compound; space group; case; method; remark; result
bulk GaAs (F-43m) in which 1.56% of the arsenic sites are occupied by germanium (impurity density 3.4×10²⁰ cm⁻³); -; periodic array of neutral dopants, at the undoped r2SCAN lattice; r2SCAN; not checked against measurements; spin-orbit correction to the Fermi level's depth below the valence band maximum of the undoped host with rigid bands at the same hole density 0.086 eV
bare W(110) slab; -; "reaction [S]* + AlCl3 → Cl* + [S]AlCl2* at a full inhibitor layer of butanethiol (bound by BuSH → C4H9* + S* + ½ H2; 2.7 per nm²), 1.48 nm² cell"; r2SCAN+rVV10; an unconfirmed saddle; "Bader atomic charge of the W atom taking part in the reaction, at the transition state 0.30 e; Bader atomic charge of the S atom taking part in the reaction, at the transition state -1.20 e; Bader atomic charge of the Al atom taking part in the reaction, at the transition state 2.40 e; Bader atomic charge of the Cl atom taking part in the reaction, at the transition state -0.72 e"
gas-phase dissociative ionization e⁻ + ZnCl2(NMe3) → ZnCl2⁺ + NMe3 + 2 e⁻; -; -; PBE0-D3(BJ)//ωB97X-D3(BJ); not checked against measurements; thermochemical threshold Eth(0 K) 12.49 eV
CH2C(OH)CHCO* on Ru(0001); -; -; detailed balance with unit sticking on r2SCAN+rVV10//rev-vdW-DF2; the same calculation in rev-vdW-DF2 missed its lab check on binding energies; "log10(kd/s⁻¹) for desorption at 200 °C -22.4; log10(kd/s⁻¹) for desorption at 300 °C -15.0; log10(kd/s⁻¹) for desorption at 400 °C -9.9"
a Ge dangling bond (backed by two Ge and one O) with added H near the interface of Al2O3 on Ge(001); -; 0.8 Å into the Ge from interface 1, the upper (001) face of Ge against Al2O3; HISS; "one site in one model; a lower structure may be missing; not checked against measurements"; "binding energy with respect to atomic H (positive = exothermic binding), q = 0 → 0 3.20 eV; hydrogen binding energy referenced to the free atom for a Fermi level at the germanium valence band edge (positive when bound) 3.20 eV; H binding energy with respect to the isolated atom, Fermi energy at the centre of the Ge band gap (positive if binding is favourable) 3.05 eV; hydrogen binding energy referenced to the free atom for a Fermi level at the germanium conduction band edge (positive when bound) 2.58 eV"
sinoite (Si2N2O); -; oxygen divacancy (V_{O}–V_{O}), charge +1, spin 1/2, about Cs symmetry, nucleus: Si with 1 O at 1.63 Å and 3 N at 1.72 to 1.75 Å, 2.99 Å from the atom with the most spin, mean of 2 alike; PBEsol on HSE06 geometries; this charge is never the stable one; net unpaired spin inside the atomic Voronoi polyhedron 0.005 electrons
LaF3(0001); -; reaction LaH* + F* + H2(g) → LaH2* + HF(g) at a top La atom (originally bonded to 9 F), 1.33 nm² cell; rev-vdW-DF2//r2SCAN+rVV10; not checked against measurements; reaction energy of the ligand's uptake 2.39 eV
Si nitride Si-N bond cleavage by OH⁻ (Si(NH2)3-NH2 cluster, aqueous phase); -; 3 further explicit waters, etchant at 1 mol/L, associative path; ωB97M-V/C-PCM//B3LYP-D4; "this method missed its lab check; in ωB97M-V/SMD it lies below a neighboring minimum, so is no barrier from that side"; ΔG(isolated reactants → TS3) at 25 °C with Si-N bond breaking and H transfer in TS3 42.0 kJ/mol
InP(110) slab with 2.0 HBr per nm² adsorbed on its originally bare surface; -; 1.47 nm² cell; r2SCAN+rVV10; -; "average Bader charge on added H atoms coordinated to 1 P -0.45 e; average H-P distance for added H with 1 bonded P neighbors 1.415 Å"
Sc-doped polar orthorhombic ZrO2 (Pca2₁) with Sc on 6.25% of cation sites and charge-compensating vacancies on 1.56% of O sites; -; (001) film at +1% biaxial strain, one quasi-random Zr30Sc2O63 cell, uniform polarization reversal through the tetragonal structure; r2SCAN+rVV10; -; "volume per cation at the transition state 34.40 Å3; calculated Eg (at the transition state) 4.24 eV"
Si(001)/Si2N2O system; -; Si dangling bond (backed by three Si, a centre of the Pb family) near the interface, 0.8 Å into the Si from interface 1, total charge +1, reaction: among the atoms of Si-H + H in a bond of the channel, a step that breaks Si-H and forms Si-Si and H-H; r2SCAN; "one path at one site in one model; a more direct path may be much lower; only H's modes are counted; the same calculation in HSE06 missed its lab check"; "ΔZPE of the forward barrier for H -0.056 eV; ΔE_ZPE‡ (forward, D) -0.040 eV; ΔE_ZPE,rev (H) -0.053 eV; ZPE(transition state) − ZPE(final state) for deuterium -0.038 eV; zero-point energy correction to the reaction energy, with hydrogen -0.003 eV; difference in zero-point energy between products and reactants, with deuterium -0.002 eV"
c-BAs; -; substitutional Sb impurity at the B site; DD-RSH-CAM; -; "ZPL position for hole capture by a center of charge +1 0.93 eV; structural relaxation energy after a defect of charge +1 captures a hole 0.08 eV; mean energy of the phonons coupled to hole capture by a centre of charge +1 45 meV; lower-bound Huang-Rhys factor for capture of a hole by the defect with charge +1 1.7; classical barrier for nonradiative hole capture in charge state +1 2.32 eV; emission maximum assuming radiative hole capture by a center of charge +1 0.85 eV"
Si3N4 on the polar faces of GaN; -; mean line of the regular Ga atoms inside the GaN in a stack; PBEsol on HSE06 geometries; one small model of the interface; standard deviation of the initial-state Ga 2p core-level shift across atoms 0.06 eV
cubic HfN; Fm-3m, no. 225; cleavage along the (110) plane, with a stepped cut in a cell of 4.52 × 6.40 Å; PBEsol on rescaled r2SCAN geometries; not checked against measurements; relaxed work of separation W_sep for the lowest-energy structure found with r2SCAN (both surfaces combined) 4.92 J/m^2
a-InGaZnO4 (low density, 5.24 g/cc); -; "O atom (bonded to 1 In and 2 Zn; 3.67 Å from the defect) at interstitial H (charge +1; as a hydroxyl; nearest metals Zn at 2.4 Å, Zn at 2.5 Å, In at 2.7 Å, Ga at 3.5 Å and In at 3.6 Å)"; LAK on r2SCAN geometries; "such values missed their lab check; a learned potential made the glass"; ¹⁷O quadrupolar coupling constant C_Q 3.89 MHz
reaction AlH2(iPr-amd)* → AlH(iPr-amd)* + H* on Al-terminated θ-CuAl2(001); -; iPr-amd: N,N'-diisopropylacetamidinate; optB88-vdW//rev-vdW-DF2; this method puts whole depositions too far uphill; energy change of the surface reaction, each species adsorbed on its own 0.11 eV